Within scattering in proportion to the density of states in r2SCAN with spin-orbit coupling, Ti$_2$CO$_2$ (R$\bar{3}$m, #166) (temperature: 600, doping: 20) is found to have a Seebeck coefficient with 10²⁰ electrons per cm³ at 600 K, with scattering in proportion to the density of states of -272 μV/K and a Seebeck coefficient with 10²⁰ holes per cm³ at 600 K, with scattering in proportion to the density of states of 161 μV/K.
mercury(I) oxide (C2/c, #15) (temperature: 600, doping: 20) was studied in scattering in proportion to the density of states in r2SCAN with spin-orbit coupling, where its Seebeck coefficient with 10²⁰ electrons per cm³ at 600 K, with scattering in proportion to the density of states equals -64 μV/K and its Seebeck coefficient with 10²⁰ holes per cm³ at 600 K, with scattering in proportion to the density of states equals 168 μV/K.